Computed values

Formula & System & Theory & Remark & Result \\
\hline
largely disordered BaZr on amorphous HfO2 with 4.5 O/nm² between them & - & r2SCAN meta-GGA & a learned potential made the glass & work function Φ of the detached electrode 2.697 eV \\
amorphous NbYO4 on GaN & - & r2SCAN with hybrid band edges & a learned potential made the glass & hole barrier from GaN into NbYO$_{4}$ 1.336 eV \\
substitutional Te on the Si site at the Ti$_{5}$Si$_{3}$(10$\bar{1}$1)/Si(001) interface & 0.56×10¹⁴ cm⁻² & r2SCAN meta-GGA & the contact is strongly strained; an idealized interface; this method failed its lab check & ΔE$_{seg}$ (bulk Si → interface) -1.42 eV; energy of segregation to the interface from within Ti$_{5}$Si$_{3}$ -0.21 eV \\
AuPb$_{2}$ on GaAs(110) & - & r2SCAN meta-GGA & - & interface energy per unit area 0.69 J/m2 \\